Simulation summary

Hg-substituted GaN (P63mc, Ga-site dopant fraction 2.78%, dopant concentration 1.2×10²¹ cm⁻³) (periodic array of neutral dopants, at the undoped r2SCAN lattice, no spin-orbit coupling) was studied in HSE06 on r2SCAN geometries (remark: not checked against measurements), where its conduction-band shift ΔE_c relative to the undoped crystal, aligned at the host cores equals -0.038 eV, its Bloch spectral weight of the CB edge equals 99 %, its fraction of the conduction band edge state on mercury equals 2.5 % and its conduction band edge spin splitting (minority minus majority) equals 0.028 eV.

Within DFT-r2SCAN, heavily magnesium-doped BP (F-43m, 1.3×10²¹ dopant atoms/cm³ on 3.12% of the boron sites) (periodic array of neutral dopants, at the undoped r2SCAN lattice, no spin-orbit coupling) (remark: not checked against measurements; its carriers are neither clearly free nor bound) is found to have a conduction-band shift ΔE_c relative to the undoped crystal, aligned at the host cores of 0.086 eV, a Bloch spectral weight of the CB edge of 93 % and a fraction of the conduction band edge state on magnesium of 0.8 %.